According to PBEsol ΔSCF on r²SCAN+rVV10 geometries, a C atom (in C2H8NSi; bonded to 3 H and C) of the adsorbed product of the step O-SiH2(NEt2)* → O-SiH2(NHEt)* + CH2=CH2 (earlier: SiH2(NEt2)2 binds at O-H and loses NEt2 as HNEt2) on (101) face of alpha-cristobalite SiO₂ carrying 4.9 hydroxyls per square nanometre as single silanols (coverage = 0.61/nm2) (remark: not checked against measurements; the product may have lower forms) has a core-level C 1s binding-energy shift (relative to C bonded to 3 H and C in gaseous SiH2(NEt2)2) of 0.24 eV.
At the PBEsol ΔSCF on r²SCAN+rVV10 geometries level, a C atom (in C5H13O2Si; bonded to 2 H and 2 C) of the adsorbed product of the step O-H* + Si(nPr)(OMe)3 → O-Si(nPr)(OMe)2* + MeOH on hydroxylated monoclinic HfO2(-111), with 2.3 terminal OH and 2.3 bridging OH per nm² (coverage 0.76 per nm²) (remark: not checked against measurements; the product may have lower forms) shows a core-level C 1s binding-energy shift (relative to C bonded to 2 H and 2 C in gaseous Si(nPr)(OMe)3) of -0.89 eV.
According to r²SCAN ΔSCF on r²SCAN+rVV10 geometries, a C atom (in C2H5O; bonded to 3 H and C) of reacted MeCHO (turned into C2H5O (with H from the slab, on Ru)) on H_fcc/Ru(0001) at θ_H = 1 (coverage = 0.99/nm2) (remark: not checked against measurements; other products may be lower; the hole is probably overscreened in this small cell) has a core-level C 1s binding-energy shift (relative to C bonded to 3 H and C in gaseous MeCHO, after adding the adsorbate-free surface's work function) of -1.60 eV and a final-state (screening) part of the C 1s shift (relative to C bonded to 3 H and C in gaseous MeCHO, after adding the adsorbate-free surface's work function) of -1.91 eV.